Calculated properties

- wz-Al0.75Sc0.25N alloyed with P at an anion fraction of 8.33%, cell and ions relaxed to zero stress, one Al36Sc12P4N44 SQS cell, single ferroelectric domain: HSE06 (remark: the same calculation in r2SCAN+rVV10 missed its lab check) piezoelectric modulus d33 13.0 pm/V, piezoelectric modulus d31 -4.4 pm/V, piezoelectric modulus d15 -2.1 pm/V, d33,f (clamped film, along c) 8.96 pm/V
- wurtzite AlN co-doped with Ca (8.33% of cation sites) and Ta (4.17% of cation sites), cell and ions relaxed to zero stress, one Al42Ca4Ta2N48 SQS cell, single ferroelectric domain: PBEsol (remark: the same calculation in r2SCAN+rVV10 missed its lab check) piezoelectric modulus d33 9.6 pm/V, piezoelectric modulus d31 -3.8 pm/V, piezoelectric modulus d15 -3.7 pm/V, d33,f (clamped film, along c) 6.40 pm/V
- B-substituted wurtzite AlN (12.5% cation-site substitution), cell and ions relaxed to zero stress, one Al42B6N48 SQS cell, single ferroelectric domain: PBEsol (remark: the same calculation in r2SCAN+rVV10 missed its lab check) piezoelectric modulus d33 5.0 pm/V, piezoelectric modulus d31 -2.1 pm/V, piezoelectric modulus d15 -2.1 pm/V, d33,f (clamped film, along c) 3.77 pm/V
- La,Ti-codoped polar orthorhombic (Pca2_1) ZrO2 with La on 12.5% and Ti on 6.25% of the cation sites and compensating vacancies on 3.12% of the O sites, fully relaxed, one Zr26La4Ti2O62 special quasirandom structure (SQS), single-domain, x_1 along the long axis and x_3 along P, with P referenced to fluorite: r2SCAN+rVV10 (remark: not checked against measurements; the polar phase is strongly distorted; functionals disagree widely) piezoelectric modulus d33 0.8 pm/V, d33,f (clamped film, along c) 0.82 pm/V
- wurtzite AlN co-doped with Ca (4.17% of cation sites) and Si (4.17% of cation sites), cell and ions relaxed to zero stress, one Al44Ca2Si2N48 SQS cell, single ferroelectric domain: r2SCAN (remark: the same calculation in r2SCAN+rVV10 missed its lab check) piezoelectric modulus d33 5.3 pm/V, piezoelectric modulus d31 -2.2 pm/V, piezoelectric modulus d15 -2.8 pm/V, d33,f (clamped film, along c) 3.98 pm/V
- In-doped wurtzite Zn0.67Mg0.33O with In on 8.33% of cation sites and charge-compensating vacancies on 4.17% of cation sites, cell and ions relaxed to zero stress, one Zn26Mg16In4O48 SQS cell, single ferroelectric domain: r2SCAN (remark: the same calculation in r2SCAN+rVV10 missed its lab check) piezoelectric modulus d33 58.3 pm/V, piezoelectric modulus d31 -19.6 pm/V, piezoelectric modulus d15 -7.5 pm/V, d33,f (clamped film, along c) 22.67 pm/V
- Hf0.5Zr0.5O2:(Ca,Nb) in the polar Pca2₁ phase, on 6.25% and 12.5% of cation sites respectively, fully relaxed, one Hf13Zr13Nb4Ca2O64 special quasirandom structure (SQS), single-domain, x_1 along the long axis and x_3 along P, with P referenced to fluorite: r2SCAN+rVV10 (remark: not checked against measurements) piezoelectric modulus d33 -2.8 pm/V, piezoelectric modulus d31 -3.6 pm/V, piezoelectric modulus d32 -2.7 pm/V, piezoelectric modulus d15 -2.2 pm/V, piezoelectric modulus d24 10.1 pm/V, d33,f (clamped film, along c) -4.79 pm/V
- wurtzite GaN co-doped with Mg (8.33% of cation sites) and Ge (8.33% of cation sites), cell and ions relaxed to zero stress, one Ga40Mg4Ge4N48 SQS cell, single ferroelectric domain: r2SCAN+rVV10 (remark: this method missed its lab check) piezoelectric modulus d33 3.0 pm/V, piezoelectric modulus d31 -1.5 pm/V, piezoelectric modulus d15 -3.4 pm/V, d33,f (clamped film, along c) 2.19 pm/V
- Ge-doped wurtzite Al0.67Sc0.33N with Ge on 12.5% of cation sites and charge-compensating vacancies on 4.17% of cation sites, cell and ions relaxed to zero stress, one Al24Sc16Ge6N48 SQS cell, single ferroelectric domain: PBEsol (remark: the same calculation in r2SCAN+rVV10 missed its lab check) piezoelectric modulus d33 21.1 pm/V, piezoelectric modulus d31 -7.0 pm/V, piezoelectric modulus d15 -3.1 pm/V, d33,f (clamped film, along c) 13.01 pm/V
- ZrO2:(Zn,W) in the polar Pca2₁ phase, on 3.12% and 3.12% of cation sites respectively, fully relaxed, one Zr30ZnWO64 special quasirandom structure (SQS), single-domain, x_1 along the long axis and x_3 along P, with P referenced to fluorite: PBEsol (remark: not checked against measurements) piezoelectric modulus d33 -2.5 pm/V, piezoelectric modulus d31 -4.3 pm/V, piezoelectric modulus d32 -3.0 pm/V, piezoelectric modulus d15 -3.8 pm/V, piezoelectric modulus d24 9.5 pm/V, d33,f (clamped film, along c) -4.72 pm/V
- Sc-substituted wurtzite AlN (33.3% cation-site substitution), cell and ions relaxed to zero stress, one Al32Sc16N48 SQS cell, single ferroelectric domain: r2SCAN+rVV10 piezoelectric modulus d33 22.5 pm/V, piezoelectric modulus d31 -8.1 pm/V, piezoelectric modulus d15 -2.3 pm/V, d33,f (clamped film, along c) 12.06 pm/V
- Dy-substituted wurtzite AlN (25% cation-site substitution), cell and ions relaxed to zero stress, one Al36Dy12N48 SQS cell, single ferroelectric domain: r2SCAN (remark: the same calculation in r2SCAN+rVV10 missed its lab check) piezoelectric modulus d33 10.7 pm/V, piezoelectric modulus d31 -4.7 pm/V, piezoelectric modulus d15 -4.4 pm/V, d33,f (clamped film, along c) 6.60 pm/V
- Ga-substituted wurtzite AlN (33.3% cation-site substitution), cell and ions relaxed to zero stress, one Al32Ga16N48 SQS cell, single ferroelectric domain: r2SCAN (remark: the same calculation in r2SCAN+rVV10 missed its lab check) piezoelectric modulus d33 3.7 pm/V, piezoelectric modulus d31 -1.7 pm/V, piezoelectric modulus d15 -2.8 pm/V, d33,f (clamped film, along c) 2.88 pm/V
- polar orthorhombic HfO2 (space group 29) with cation-site Co at 3.12% and compensating O vacancies on 1.56% of the O sublattice, fully relaxed, one Hf31CoO63 special quasirandom structure (SQS), single-domain, x_1 along the long axis and x_3 along P, with P referenced to fluorite: r2SCAN+rVV10 (remark: not checked against measurements) piezoelectric modulus d33 -1.8 pm/V, piezoelectric modulus d31 -2.4 pm/V, piezoelectric modulus d32 -2.2 pm/V, piezoelectric modulus d15 -2.5 pm/V, piezoelectric modulus d24 6.6 pm/V, d33,f (clamped film, along c) -3.21 pm/V
- Be-substituted wurtzite ZnO (41.7% cation-site substitution), cell and ions relaxed to zero stress, one Zn28Be20O48 SQS cell, single ferroelectric domain: PBEsol (remark: the same calculation in r2SCAN+rVV10 missed its lab check) piezoelectric modulus d33 5.5 pm/V, piezoelectric modulus d31 -3.0 pm/V, piezoelectric modulus d15 -6.0 pm/V, d33,f (clamped film, along c) 3.01 pm/V
- La-substituted wurtzite GaN (41.7% cation-site substitution), cell and ions relaxed to zero stress, one Ga28La20N48 SQS cell, single ferroelectric domain: HSE06 (remark: the same calculation in r2SCAN+rVV10 missed its lab check; uncertain, as one strain is very soft) piezoelectric modulus d33 18.9 pm/V, piezoelectric modulus d31 -10.6 pm/V, piezoelectric modulus d15 -14.7 pm/V
- wurtzite GaN with Be on 4.17% of the cation sites and Ti on 4.17% of the cation sites, stress-free, one quasi-random Ga44Be2Ti2N48 cell, single domain: r2SCAN+rVV10 (remark: this method missed its lab check) piezoelectric modulus d33 2.7 pm/V, piezoelectric modulus d31 -1.3 pm/V, piezoelectric modulus d15 -2.8 pm/V, d33,f (clamped film, along c) 1.98 pm/V
- polar orthorhombic ZrO2 doped with 3.12% Ca (cation-site basis) with both compensating (1.56%) and uncompensated (1.56%) vacancies on the O sites, fully relaxed, one Zr31CaO62 special quasirandom structure (SQS), single-domain, x_1 along the long axis and x_3 along P, with P referenced to fluorite: r2SCAN+rVV10 (remark: not checked against measurements) piezoelectric modulus d33 -3.1 pm/V, piezoelectric modulus d31 -0.7 pm/V, piezoelectric modulus d32 -3.4 pm/V, piezoelectric modulus d15 -1.8 pm/V, piezoelectric modulus d24 9.0 pm/V, d33,f (clamped film, along c) -4.51 pm/V
- substoichiometric polar Pca2_1 ZrO2 with uncompensated oxygen vacancies occupying 1.56% of the O sublattice, fully relaxed (zero stress), Zr32O63 supercell, single ferroelectric domain, Voigt axes 1 ∥ long lattice vector and 3 ∥ P counted from fluorite: r2SCAN+rVV10 (remark: not checked against measurements) piezoelectric modulus d33 -3.6 pm/V, piezoelectric modulus d31 -2.0 pm/V, piezoelectric modulus d32 -3.1 pm/V, piezoelectric modulus d15 -2.6 pm/V, piezoelectric modulus d24 8.2 pm/V, d33,f (clamped film, along c) -5.21 pm/V
- La-substituted wurtzite GaN (8.33% cation-site substitution), cell and ions relaxed to zero stress, one Ga44La4N48 SQS cell, single ferroelectric domain: LDA (remark: the same calculation in r2SCAN+rVV10 missed its lab check) piezoelectric modulus d33 4.4 pm/V, piezoelectric modulus d31 -2.3 pm/V, piezoelectric modulus d15 -5.0 pm/V, d33,f (clamped film, along c) 2.92 pm/V
- wurtzite ZnO co-doped with Li (4.17% of cation sites) and Y (4.17% of cation sites), cell and ions relaxed to zero stress, one Zn44Li2Y2O48 SQS cell, single ferroelectric domain: LDA (remark: the same calculation in r2SCAN+rVV10 missed its lab check) piezoelectric modulus d33 17.4 pm/V, piezoelectric modulus d31 -8.3 pm/V, piezoelectric modulus d15 -14.7 pm/V, d33,f (clamped film, along c) 7.68 pm/V
- Al,Sc-codoped polar orthorhombic (Pca2_1) HfO2 with Al on 6.25% and Sc on 6.25% of the cation sites and compensating vacancies on 3.12% of the O sites, fully relaxed, one Hf28Al2Sc2O62 special quasirandom structure (SQS), single-domain, x_1 along the long axis and x_3 along P, with P referenced to fluorite: LDA (remark: not checked against measurements; the polar phase is strongly distorted; uncertain, as one strain is very soft; functionals disagree widely) piezoelectric modulus d33 0.5 pm/V
- wurtzite AlN, stress-free, single domain: r2SCAN+rVV10 piezoelectric modulus d33 5.1 pm/V, piezoelectric modulus d31 -2.1 pm/V, piezoelectric modulus d15 -2.6 pm/V, d33,f (clamped film, along c) 3.92 pm/V
- wurtzite Al0.75Sc0.25N with Y on 2.08% of the cation sites, stress-free, one quasi-random Al35Sc12YN48 cell, single domain: LDA (remark: the same calculation in r2SCAN+rVV10 missed its lab check) piezoelectric modulus d33 19.6 pm/V, piezoelectric modulus d31 -7.3 pm/V, piezoelectric modulus d15 -3.2 pm/V, d33,f (clamped film, along c) 10.87 pm/V
- wurtzite GaN with Ca on 8.33% of the cation sites and Si on 8.33% of the cation sites, stress-free, one quasi-random Ga40Ca4Si4N48 cell, single domain: r2SCAN (remark: the same calculation in r2SCAN+rVV10 missed its lab check) piezoelectric modulus d33 3.1 pm/V, piezoelectric modulus d31 -1.5 pm/V, piezoelectric modulus d15 -3.7 pm/V, d33,f (clamped film, along c) 2.15 pm/V
- polar orthorhombic HfO2 (space group 29) with cation-site Ba at 3.12% and compensating O vacancies on 1.56% of the O sublattice, fully relaxed, one Hf31BaO63 special quasirandom structure (SQS), single-domain, x_1 along the long axis and x_3 along P, with P referenced to fluorite: PBEsol (remark: not checked against measurements) piezoelectric modulus d33 -2.0 pm/V, piezoelectric modulus d31 -2.6 pm/V, piezoelectric modulus d32 -2.7 pm/V, piezoelectric modulus d15 -2.9 pm/V, piezoelectric modulus d24 6.7 pm/V, d33,f (clamped film, along c) -3.71 pm/V
- La,Ce-codoped polar orthorhombic (Pca2_1) HfO2 with La on 6.25% and Ce on 3.12% of the cation sites and compensating vacancies on 1.56% of the O sites, fully relaxed, one Hf29La2CeO63 special quasirandom structure (SQS), single-domain, x_1 along the long axis and x_3 along P, with P referenced to fluorite: r2SCAN+rVV10 (remark: not checked against measurements) piezoelectric modulus d33 -2.7 pm/V, piezoelectric modulus d31 -2.1 pm/V, piezoelectric modulus d32 -2.0 pm/V, piezoelectric modulus d15 -2.7 pm/V, piezoelectric modulus d24 6.9 pm/V, d33,f (clamped film, along c) -4.06 pm/V
- wurtzite GaN with Mg on 25% of the cation sites and Hf on 25% of the cation sites, stress-free, one quasi-random Ga24Mg12Hf12N48 cell, single domain: LDA (remark: the same calculation in r2SCAN+rVV10 missed its lab check) piezoelectric modulus d33 31.3 pm/V, piezoelectric modulus d31 -10.9 pm/V, piezoelectric modulus d15 -3.8 pm/V, d33,f (clamped film, along c) 15.89 pm/V
- polar orthorhombic Hf0.5Zr0.5O2 (space group 29) with cation-site Mg at 3.12% and compensating O vacancies on 1.56% of the O sublattice, fully relaxed, one Zr16Hf15MgO63 special quasirandom structure (SQS), single-domain, x_1 along the long axis and x_3 along P, with P referenced to fluorite: r2SCAN+rVV10 (remark: not checked against measurements) piezoelectric modulus d33 -1.9 pm/V, piezoelectric modulus d31 -2.2 pm/V, piezoelectric modulus d32 -2.6 pm/V, piezoelectric modulus d15 -2.6 pm/V, piezoelectric modulus d24 7.9 pm/V, d33,f (clamped film, along c) -3.45 pm/V
- polar orthorhombic (Pca21) Hf0.5Zr0.5O2 with Ca on 3.12% of the cation sites and compensating vacancies on 1.56% of the O sites, stress-free, one quasi-random Zr16Hf15CaO63 cell, single domain, axis 1 the long one and 3 along the polarization as counted from fluorite: HSE06 (remark: not checked against measurements) piezoelectric modulus d33 -1.3 pm/V, piezoelectric modulus d31 -3.3 pm/V, piezoelectric modulus d32 -2.3 pm/V, piezoelectric modulus d15 -3.4 pm/V, piezoelectric modulus d24 6.2 pm/V, d33,f (clamped film, along c) -2.92 pm/V
- Sr-substituted wurtzite ZnO (4.17% cation-site substitution), cell and ions relaxed to zero stress, one Zn46Sr2O48 SQS cell, single ferroelectric domain: r2SCAN (remark: the same calculation in r2SCAN+rVV10 missed its lab check) piezoelectric modulus d33 13.3 pm/V, piezoelectric modulus d31 -6.4 pm/V, piezoelectric modulus d15 -13.9 pm/V, d33,f (clamped film, along c) 6.33 pm/V
- Sc-doped wurtzite GaN with Sc on 41.7% of cation sites, confined to alternate (0001) planes, no applied stress or strain, Ga28Sc20N48 cell, mono-domain: LDA (remark: the same calculation in r2SCAN+rVV10 missed its lab check) piezoelectric modulus d33 11.8 pm/V, piezoelectric modulus d31 -4.7 pm/V, piezoelectric modulus d15 -5.5 pm/V, d33,f (clamped film, along c) 6.64 pm/V